cubic mercury cadmium antimonide (HgCdSb) (space group F-43m, No. 216) / PBEsol / density ρ: 9.068 g/cc / average nearest-neighbor distance: 2.957 angstrom / lattice parameter along the a axis: 6.829 angstrom / ⟨d_NN⟩ (Hg site, 8-fold coordination): 2.957 angstrom
cubic GeO4Ti (space group F-43m, No. 216), constrained to the SiGeO4 lattice / PBEsol / min. optical phonon freq. at Γ (imag. as negative): -285.9 cm⁻¹